Calculated properties

When an O atom (neighbours In at 2.13 Å (which has 5 O), In at 2.15 Å (6 O), In at 2.23 Å (6 O), In at 2.35 Å (6 O)) in glassy In$_{2}$O$_{3}$ (defect-free, quenched sample 1, 1 eV broadening, energy scale calibrated to ZnO's measured peak) is calculated with LAK with a full core hole on r²SCAN geometries (remark: such values missed their lab check; a learned potential made the glass), the photon energy at which the O K-edge absorption cross section first reaches 0.25 Mb is 531.55 eV, the spectral centroid E$_{c}$ of the oxygen K-edge absorption in the range 528 to 548 eV is 538.02 eV, the oxygen K-edge absorption peak energy (1st of 2 peaks) is 533.5 eV and the energy of the 2nd of 2 peaks in the O K-edge XANES is 536.5 eV.
When wurtzite GaN with Gd on 16.7% of the cation sites (stress-free, one quasi-random Ga40Gd8N48 cell) is calculated with DFT-PBEsol (remark: the same calculation in r2SCAN+rVV10 missed its lab check), the high-frequency dielectric constant perpendicular to the c axis is 6.41 and the electronic contribution-only relative permittivity ε$_{∞}$,33, 3 ∥ c is 6.54.